At the DFT (r2SCAN) level, Ag3Mg6Ba2 in P-62m shows a hyperbolic bandwidth of 0.00 eV and a mean ε2 over 800–2500 nm (interband only, no Drude term) of 41. At the DFT (r2SCAN) level, Co3Rh in P63/mmc shows a hyperbolic bandwidth of 0.00 eV and a mean ε2 over 800–2500 nm (interband only, no Drude term) of 37. According to DFT (r2SCAN), GaPd2Mg8 in Cm has a hyperbolic bandwidth of 0.00 eV and a mean ε2 over 800–2500 nm (interband only, no Drude term) of 52. At the DFT (r2SCAN) level, SrAg2GaAl in Imm2 shows a hyperbolic bandwidth of 0.00 eV and a mean ε2 over 800–2500 nm (interband only, no Drude term) of 24. At the DFT (r2SCAN) level, Ag3Sn in P-6m2 shows a hyperbolic bandwidth of 0.00 eV and a mean ε2 over 800–2500 nm (interband only, no Drude term) of 22. At the DFT (r2SCAN) level, Ti4AgS8 in R-3m shows a hyperbolic bandwidth of 0.26 eV and a mean ε2 over 800–2500 nm (interband only, no Drude term) of 5.4. According to DFT (r2SCAN), Al3Cu2La3 in Cmcm has a hyperbolic bandwidth of 0.00 eV and a mean ε2 over 800–2500 nm (interband only, no Drude term) of 41. At the DFT (r2SCAN) level, NiAuZn4 in C2/m shows a hyperbolic bandwidth of 0.00 eV and a mean ε2 over 800–2500 nm (interband only, no Drude term) of 27.